First-principles data

elementary step SiH2Cl2* → SiH2Cl* + Cl* on NiSi(111) (Ni/Si termination, Si precoverage 2.6 nm⁻²), 1.16 nm² cell; harmonic transition-state theory on r2SCAN+rVV10//rev-vdW-DF2 (remark: the same calculation in rev-vdW-DF2 missed its lab check on clean surfaces' barriers); log10(kf/s⁻¹) at 200 °C: 2.2; log10(kf/s⁻¹) at 300 °C: 3.9; log10(kf/s⁻¹) at 400 °C: 5.1; lg(k_rev/s⁻¹) at 300 °C, site-normalised, unit coverages: -3.1; log10 of the reactive sticking probability at 300 °C: -8.6